First-principles data

| Crystal | Space group | observed | Method | Computed band gap [eV] |
|---|---|---|---|---|
| Gd2S3-type scandium oxide | Pnma | Sc2O3 (Ia-3): band gap = 6.0 eV (approximate) | GW (G0W0 from r²SCAN) | 4.5 |
| α-tin monosulfide | Pnma | band gap = 1.11 eV (orthorhombic, single crystal, 77 K, indirect, optical absorption) | HSE06 hybrid DFT | 0.7 |
| La6ScZn5 | Cmmm | - | r2SCAN meta-GGA | 0.0 |
| InRu5Ti4 | P4/mmm | - | r2SCAN meta-GGA | 0.0 |